PtNiGeSi [Pmn2₁], under uniaxial strain of -0.8% in the [001] direction / PBEsol / electronic density of states near the Fermi level (within about 0.2 eV): 0.263 states/eV per atom / E_strained − E_unstrained: 0.474 meV atom⁻¹ / stress along the uniaxial loading direction (positive for tension): -1.288 GPa
molybdenum rhenium sulfide (MoReS₄) [P-6m2], 2 GPa / r²SCAN+rVV10 / electronic density of states near the Fermi level (within about 0.2 eV): 0.500 states/eV per atom
cubic perovskite BaMoO₃, 5 GPa / WC / electronic density of states near the Fermi level (within about 0.2 eV): 0.374 states/eV per atom
Mo-Co compound Mo₂Co [Fm-3m] / SCAN / electronic density of states near the Fermi level (within about 0.2 eV): 1.193 states/eV per atom
Y2RhZn [P4/mmm], -1.5% biaxial strain in the (001) plane / PBEsol / electronic density of states near the Fermi level (within about 0.2 eV): 0.702 states/eV per atom
ZnNTe₃ [C2/m] / vdW-DF-cx / electronic density of states near the Fermi level (within about 0.2 eV): 0.511 states/eV per atom
zirconium thallium aluminum arsenide (ZrTlAlAs₂) [P-4m2], fixed TiTlAlAs₂ cell / PBEsol / electronic density of states near the Fermi level (within about 0.2 eV): 0.623 states/eV per atom
ReBC [P6₃mc] / PBE / electronic density of states near the Fermi level (within about 0.2 eV): 0.247 states/eV per atom